Calculated properties

monoclinic hafnium dioxide, W_{Hf}–H_{i} center, charge +1, spin 1, about C1 symmetry, nucleus: H with 1 O at 0.98 Å and 1 Hf at 2.35 Å, part of the defect, 2.57 Å from the atom with the most spin / hybrid DFT (HSE06) / A_iso(¹H): 9.10 MHz / electron–nuclear dipolar coupling A_dip of ¹H (A∥ = A_iso + 2A_dip): 4.02 MHz / Voronoi spin population of the atom: 0.017 electrons / net s-electron spin within the atom's projector augmented-wave sphere: 0.004 electrons
β-Si3N4(0001) with 6.0 NH2 and 6.0 NH groups per nm², Cl-substituted at 4.0 NH2 sites per nm², one impact of a neutral 25 eV Ar atom, θ = 0° from the surface normal, impact parameter b = 1.45 Å (Cl, height 0.3 Å) and 1.65 Å (H, depth 0.8 Å), T_slab = 0 K, depth = 0 at the topmost host atom, negative above / r2SCAN molecular dynamics (remark: one trajectory, not a mean) / substrate kinetic energy Ek at 303.1 fs: 3.94 eV / substrate kinetic energy Ek at 465 fs: 3.53 eV
gas-phase oxidative-addition pathway from IrH(PF3)3 + HCl to IrH2Cl(PF3)3 / ωB97M-V//ωB97X-D3(BJ) (remark: this method missed its lab check on transition metals' reaction enthalpies) / reaction enthalpy ΔHr (298 K): -120.3 kJ mol⁻¹ / Gibbs free energy of the products relative to the reactants at 100 °C and 1 bar: -62.5 kJ mol⁻¹ / Gibbs free energy of the products relative to the reactants at 200 °C and 1 bar: -46.4 kJ mol⁻¹ / Gibbs free energy of the products relative to the reactants at 300 °C and 1 bar: -30.2 kJ mol⁻¹ / Gibbs free energy of the products relative to the reactants at 400 °C and 1 bar: -14.0 kJ mol⁻¹
pristine platinum (111) substrate, C atom (in C2H5Zn; bonded to 3 H and C) of the adsorbed product of the step ZnEt2 → ZnEt* + Et*, adsorbate coverage of 0.94 per nm² / PBEsol ΔSCF on r2SCAN+rVV10 geometries (remark: its lab check passed, but had no case like this; the program warned about the relaxation's electronic state; the product may have lower forms) / binding energy of the C 1s photoemission line (zero at the Fermi level, calibrated using one measured line): 283.67 eV
CuAl2 (space group I4/mcm), free-standing 1.1 nm thick (100) film, 11 atomic layers, both faces Al-terminated and cut 1.09 Å above the next Al layer, with 3.5 F atoms/nm² adsorbed in an ordered layer on the top face, 300 K, current along [010] / DFT (r2SCAN) (remark: not checked against measurements; partly reconstructed from the ideal cut) / ballistic Landauer conductance per unit width at μ − EF = -0.2 eV: 9.44 G₀/nm / ballistic Landauer conductance per unit width at μ − EF = -0.1 eV: 10.2 G₀/nm / ballistic Landauer conductance per unit width at μ − EF = +0.1 eV: 9.45 G₀/nm / ballistic Landauer conductance per unit width at μ − EF = +0.2 eV: 9.80 G₀/nm
pristine Ru(0001) slab, band of the umbrella of CH3 bonded to O (one mode per cell) at the reacting site before the step OMe* → O* + CH3* (earlier: OMe is adsorbed alone), computational cell 1.0 nm² in area / rev-vdW-DF2 (remark: such values missed their lab check in r2SCAN+rVV10) / ω_harm: 1396 cm-1
wurtzite gallium(III) nitride (space group P63mc), Ru_{Ga}, charge +2, spin 1/2, about Cs symmetry, nucleus: Ga with 4 N at 1.92 to 2.07 Å, 3.19 Å from the atom with the most spin / PBEsol on HSE06 geometries / e²qQ/h for ⁶⁹Ga: 36.7 MHz / Voronoi spin population of the atom: 0.014 electrons
reaction Rh(C2H4)2(acac)* → Rh(C2H4)2* + acac* on Rh(111) precovered with 5.7 NH per nm², 1.57 nm² cell, acac: acetylacetonate / harmonic transition-state theory on rev-vdW-DF2 (remark: this method missed its lab check on clean surfaces' barriers; the barrier may be far too high, as the path may not begin at the reactant's lowest pose; any barrier to entering the layer is left out; may be too fast, as any rise to the separated fragments isn't counted) / base-10 logarithm of the reaction probability per incident gas molecule at 300 °C, if not blocked by the layer: -5.1
bare Ge(100), with buckled dimers (p(2×2)), reaction Ti(NMe2)3* → Ti(NMe2)2* + NMe2* (further dissociation; following Ti(NMe2)4 → Ti(NMe2)3* + NMe2*; the grafted Ti is bonded to one Ge of the surface), 1.28 nm² cell / RPBE//r2SCAN+rVV10 (remark: not checked against measurements; the reference surface isn't in its lowest form) / reaction energy (negative = exothermic): 2.91 eV / best-site reaction energy to the product, among the sites sampled: 1.18 eV
a-In–Ga–Zn–O with cation ratio In:Ga:Zn = 2:3:1, O atom (neighbours Ga at 1.80 Å (which has 4 O), Ga at 1.95 Å (5 O), In at 2.14 Å (5 O); 2.65 Å from the defect) at interstitial H (charge -1; as H on metal; nearest metals In at 1.9 Å, In at 1.9 Å, In at 2.8 Å, Ga at 3.0 Å and Ga at 3.1 Å) / DFT (r2SCAN) (remark: not checked against measurements; a learned potential made the glass; usually not the lowest form at this charge; includes a lasting rearrangement of the glass; without the cell's charged background, about 0.2 eV higher per unit of positive charge; with the core hole its sign may differ) / initial-state O 1s core-level binding energy shift relative to the O average in the defect-free film: -1.11 eV / defect-induced initial-state shift in the O 1s binding energy of the same atom: -1.24 eV
theta-aluminium oxide (space group C2/m), N_{O}–N_{O} center, charge +1, spin 1/2, on the O site with 3 Al at a mean 1.79 Å and the O site with 3 Al at a mean 1.79 Å, about C2h symmetry, nucleus: Al with 5 O at 1.85 to 2.00 Å and 1 N at 2.04 Å, 2.04 Å from the atom with the most spin, mean of 2 alike / r2SCAN on HSE06 geometries (remark: this charge is never the stable one) / ²⁷Al CQ: 2.56 MHz / Voronoi spin population of the atom: -0.003 electrons
c-elemental silicon, S_{Si}–Te_{Si} center, spin magnetic moments of 0 and 1 μB in charge states +2 and +1, respectively / hybrid DFT (HSE06) (remark: such energies were too low in their lab check) / Eem for electron capture at q = +2 (vertical, if radiative): 0.31 eV / Franck-Condon photoionization energy for electron release from charge +1: 0.36 eV / classical (Franck-Condon) emission energy for radiative hole capture at charge +1: 0.78 eV / vertical excitation energy from the VBM to the defect level, initial charge state +2: 0.83 eV
m-zirconium oxide, Cd_{Zr}, defect charge -1, electron spin 1/2, point symmetry ~C1 / r2SCAN on HSE06 geometries (remark: this charge is never the stable one) / total spin-up minus spin-down population of the Cd atoms: 0.02 electrons / total spin-up minus spin-down population of the O atoms: 1.01 electrons / total spin-up minus spin-down population of the Zr atoms: -0.03 electrons
quartz (silicon dioxide) (space group P3221), V_{O}–H_{i} center, spin magnetic moments of 0 and 1 μB in charge states +1 and 0, respectively / HISS (remark: one charge is never the lowest (negative U); from an extrapolated curve; such values missed their lab check) / reorganization energy in charge state 0, from the optimized geometry of charge state +1: 4.09 eV
the gas-phase ligand exchange NbI5 + BCl3 → NbClI4 + BCl2I / transition-state theory with Eckart tunneling on ωB97M-V//ωB97X-D3(BJ) (remark: not checked against measurements) / log10 of the per-collision reaction probability at 100 °C in the high-pressure limit: -8.6 / log10 of the per-collision reaction probability at 200 °C in the high-pressure limit: -8.0 / log10 of the per-collision reaction probability at 300 °C in the high-pressure limit: -7.5 / log10 of the per-collision reaction probability at 400 °C in the high-pressure limit: -7.2
melt-quenched amorphous InGaZnO4 (quench rate 270 K/ps), O atom (bonded to 1 In, 1 Ga and 1 Zn; 2.74 Å from the defect) at two interstitial H from a split H2 (charge 0; as one H on metal and a hydroxyl; the metals nearest to either H are Zn at 1.7 Å, In at 2.1 Å, Zn at 2.5 Å, Zn at 2.5 Å and In at 2.7 Å) / DFT (r2SCAN) (remark: such values missed their lab check; a learned potential made the glass) / oxygen-17 quadrupolar coupling C_Q: 5.80 MHz / quadrupolar asymmetry: 0.26
HI adsorbed on Ir(111) precovered with 2.9 PF3 per nm², 1.03 nm² cell / rev-vdW-DF2 (remark: this method missed its lab check on clean surfaces) / E_ads (negative if bound): -0.78 eV
monolayer GaS on a polar monolayer of α-In2Se3-type Ga2Te3, 2×2 on √3×√3 cells, rotated by 30°, the polar layer strained to fit, the polar layer's dipole away from GaS, which lies on its sixfold side / r2SCAN+rVV10 (remark: not checked against measurements) / valence band maximum relative to the vacuum above (at 0.47 of the way from Γ to K in the supercell's folded zone): -5.420 eV / VBM weight on layer 1 from the bottom: 100 % / VBM weight on layer 2 from the bottom: 0.00 % / CBM vs. the upper vacuum level, at the folded-zone M point of the supercell: -4.966 eV / fraction of the CBM state localized on layer 1 from the bottom: 99 % / fraction of the CBM state localized on layer 2 from the bottom: 1 %
(CH3)3CNH2 adsorbed on Mo(110) precovered with 5.3 Br per nm², 1.12 nm² cell / RPBE//rev-vdW-DF2 (remark: the same calculation in rev-vdW-DF2 missed its lab check on clean surfaces; the layer rearranges into a higher form than its reference, and a lower one may exist) / E_ads (negative if bound): 0.29 eV / ΔE_ads relative to the clean surface (positive = weaker adsorption): 0.65 eV
Ni3Sn4 (space group C2/m), Ni3Sn4-type structure, axes b < c < a, β = 105°, in tension along [100], other stresses relaxed / DFT (r2SCAN) / transverse strain ε⊥ orthogonal to [010] and the load under an applied tensile strain of 1%: -0.2 % / transverse strain ε⊥ orthogonal to [010] and the load under an applied tensile strain of 2.5%: -0.4 % / transverse strain ε⊥ orthogonal to [010] and the load under an applied tensile strain of 5%: -0.6 % / transverse strain ε⊥ orthogonal to [010] and the load under an applied tensile strain of 7.5%: -0.8 % / transverse strain ε⊥ orthogonal to [010] and the load under an applied tensile strain of 10%: -0.7 % / transverse strain ε⊥ orthogonal to [010] and the load under an applied tensile strain of 12.5%: -0.4 %
gas-phase dissociative electron attachment e⁻ + Htriaz → CH3CHNNNHCH(CH3)2 + CH3⁻, parent molecule: 1,3-diisopropyltriazene / CCSD(T)//ωB97X-D3(BJ) (remark: not checked against measurements) / 0 K thermochemical limit for the reaction: 2.97 eV
attack of HF2⁻, accompanied by NH4⁺, that cleaves the Ge–Si bond of Ge(OH)3-SiH3 (a molecular model of SiGe) in water, 1 M pre-complexed etchant, +3 explicit H2O, associative route, alternative to the lowest route found / ωB97M-V/SMD//B3LYP-D4 (remark: this method missed its lab check; ωB97M-V's barriers for Ge and SiGe are far above those from measured etch rates) / activation free energy at 25 °C (largest rise from the reactants or any earlier minimum): 166.4 kJ mol⁻¹
a-HfO2/a-InGa3Zn2O8 stack, Hf atom (bonded to 5 O at 1.94 to 2.41 Å and 1 F at 1.99 Å; bonded to the added F; 0.6 Å into the amorphous HfO2 from the interface) at an O vacancy with added F (charge +1; 1.1 Å into the amorphous InGa3Zn2O8 from the interface) in a stack / hybrid DFT (HSE06) (remark: one small model of the interface; includes a wider rearrangement of the stack) / ground-state intrinsic atomic orbital (IAO) charge on the hafnium atom: 1.61 e
sinoite (disilicon dinitride oxide), Cu_{Si}, charge state -3 / DFT (r2SCAN) / N Bader charge (mean of 2 atoms, 3.3 Å from defect centre): -2.33 e / Bader partial charge q on one oxygen atom lying 3.4 Å from the defect center: -1.66 e / Bader partial charge q on one nitrogen atom lying 3.4 Å from the defect center: -2.34 e
amorphous Ga-Zn-O with Ga:Zn = 2:1, Ga atom (bonded to 4 O; 3.62 Å from the defect) at an O vacancy (charge 0; the missing O was bonded to 2 Ga and 1 Zn; nearest metals Ga at 1.2 Å, Ga at 1.5 Å, Zn at 2.7 Å, Ga at 3.5 Å and Zn at 3.6 Å) / HSE06 on r2SCAN geometries (remark: such values missed their lab check; a learned potential made the glass; includes a lasting rearrangement of the glass) / ⁷¹Ga quadrupolar coupling constant C_Q: -30.3 MHz
the aqueous cleavage of the Si-C bond of Si(OH)3-C6H5 (a cluster model of a low-k film, as made or after a plasma) by HF2⁻, 3 further explicit waters, etchant at 1 mol/L, associative path / ωB97M-V/C-PCM//B3LYP-D4 (remark: this method missed its lab check) / activation free energy at 25 °C (largest rise from the reactants or any earlier minimum): 127.2 kJ mol⁻¹ / log₁₀(k_TST/s⁻¹) per bond (25 °C, [etchant] = 1 M): -9.5
gas-phase ligand exchange Ir(Me-amd)(CO)2 + Zn(C2H5)2 → Ir(C2H5)(CO)2 + Zn(Me-amd)(C2H5), Me-amd: N,N'-dimethylacetamidinate / r2SCAN-D4//ωB97X-D3(BJ) (remark: not checked against measurements) / reaction enthalpy ΔHr (298 K): 52.6 kJ mol⁻¹
NbF5* dissociation to NbF4* + F* on the (10-12) face of Si-terminated NbSi2 carrying 3.3 N(CH3)2 per nm², slab area 1.53 × 10⁻¹⁴ cm² per cell / RPBE//rev-vdW-DF2 (remark: the surface itself rearranges; the search may have missed a lower arrangement of the layer; the top lies below the separated reactants or products) / transition-state energy relative to the gas-phase reactant: 0.84 eV / change in apparent activation energy relative to the clean surface, both measured from the gas phase: 0.21 eV
interstitial O in amorphous In-Ga oxide (In:Ga = 1:5), at a site where it rests at charge 0 as a peroxide ion, with O bonded to Ga at 1.97 Å, Ga at 2.01 Å, and O bonded to Ga at 1.95 Å, In at 2.23 Å, Fermi level at the conduction band minimum, against ½O2 / HISS (remark: a learned potential made the glass; not checked against measurements, and a related check on crystals missed; one site in one model) / defect formation energy E^f[X^q] for q = -2: -2.39 eV
bare, unpassivated (10-10) AlN, surface N atom (bonded to 4 Al; 0.1 Å below the adsorbate-free surface's top heavy atom) beside intact adsorbed Mo(CO)6, adsorbate coverage of 1.08 per nm² / r2SCAN ΔSCF on r2SCAN+rVV10 geometries (remark: its lab check passed, but had no case like this; a bond of the surface opens) / EB(N 1s) (adsorbate-free surface E_vac = 0, calibrated to one experimental line): 401.07 eV / EB(N 1s) − EB(substrate N 1s): -0.04 eV / initial-state contribution to the N 1s core-level shift relative to the substrate peak: -0.14 eV / final-state contribution to the N 1s core-level shift relative to the substrate peak: 0.10 eV
elementary step Al(C2H5)3* → Al(C2H5)2* + C2H5* over the Al termination of RuAl(100) in the presence of preadsorbed chlorine (5.6 atoms/nm²), slab area 1.07 × 10⁻¹⁴ cm² per cell / harmonic transition-state theory on RPBE//rev-vdW-DF2 (remark: the search may have missed a lower arrangement of the layer; may be too fast, as any rise to the separated fragments isn't counted) / log10(k1/s⁻¹), forward step, T = 200 °C: 11.2 / log10(k1/s⁻¹), forward step, T = 300 °C: 11.5 / log10(k1/s⁻¹), forward step, T = 400 °C: 11.8
gaseous AgCl(CO), name: carbonylchlorosilver / binary-encounter-Bethe (BEB) theory on G0W0 levels//ωB97X-D3(BJ) (remark: not checked against measurements) / electron-impact total ionization cross section (TICS) at 70 eV: 11.9 Å² / electron-impact total ionization cross section (TICS) at 100 eV: 11.8 Å² / electron-impact total ionization cross section (TICS) at 200 eV: 9.73 Å² / electron-impact total ionization cross section (TICS) at 500 eV: 5.95 Å² / electron-impact total ionization cross section (TICS) at 1000 eV: 3.67 Å²